Simulation summary

Q: What does DFT-LDA give for MnMo7 [P4/mmm] (+1.6% biaxial strain in the (100) plane)?
A: The calculated band gap Eg is 0.00 eV.

Task: estimate the r2SCAN meta-GGA result for Ba4SbAsBr2 [I-4m2] (on the lattice of Sr4SbAsBr2).
Answer: single-crystal elastic constant C33 76.57 GPa, single-crystal elastic constant C44 7.20 GPa and Voigt-Reuss-Hill Poisson ratio ν_VRH 0.330

Task: estimate the SOGGA result for TaRh [Pmma].
Answer: DOS near EF (about ±0.4 eV) 0.798 states/eV per atom

Task: estimate the DFT (PBEsol) result for MgVF6 [Fm-3m].
Answer: enthalpy of formation -3.12 eV atom⁻¹

Q: What does DFT (PBEsol) give for Hg2Be3Se3Te2 [No. 8] (uniaxially strained by +2% along [010])?
A: The calculated direct band gap is 0.667 eV.

Task: estimate the HSE06 hybrid DFT result for Sn4SiCGe4 [No. 1] ((001)-plane biaxial strain: -1%).
Answer: calculated direct band gap 0.548 eV

Q: What does SevenNet-0 (machine-learned potential) give for Ti4IrCo [P4/mmm]?
A: The volume per atom is 15.0 A^3/atom.

Q: What does MACE-MPA-0 (machine-learned potential) give for the yttrium carbide Y3C [No. 166] (under an applied pressure of 1.5 GPa)?
A: The volume per atom is 25.2 A^3/atom.